First-principles data

r2SCAN meta-GGA run on SrNi2Cd (R-3m) finished: DOS within ~0.2 eV of E_F = 0.575 states/eV per atom
HSE06 hybrid DFT run on Ba2 Ni3 S5 (Cmmm) finished: DOS within ~0.2 eV of E_F = 0.167 states/eV per atom, spin polarisation near the Fermi level = -49.26 %, largest local spin magnetic moment μ_spin = 1.321 μ_B
DFT (PBEsol) run on Cu2 Ge1 Pd3 (Cmmm), -3% uniaxial strain along [010], other dimensions held finished: DOS within ~0.2 eV of E_F = 0.249 states/eV per atom, E(ε) − E(0) = 9.940 meV per atom, uniaxial stress (tension positive) = -8.255 GPa
DFT (PBEsol) run on B1 zinc(II) selenide finished: DOS within ~0.2 eV of E_F = 0.350 states/eV per atom, ⟨v_F⟩ = 4.906 10⁵ m/s
r2SCAN meta-GGA run on Hf1 In1 Sc1 (P4/nmm) finished: DOS within ~0.2 eV of E_F = 0.846 states/eV per atom
r2SCAN meta-GGA run on Au4 Ge1 Mg2 Zr1 (P4/mmm) finished: DOS within ~0.2 eV of E_F = 0.368 states/eV per atom
optB88-vdW run on Y2HfGa5 (I4mm) finished: DOS within ~0.2 eV of E_F = 0.485 states/eV per atom
DFT-LDA run on FeGe2 (I4/mcm) finished: DOS within ~0.2 eV of E_F = 0.558 states/eV per atom, spin polarisation near the Fermi level = -26.15 %, largest local spin magnetic moment μ_spin = 1.161 μ_B; vs expt.: ordered moment 1 μB (for Fe, 4.2 K, approximate)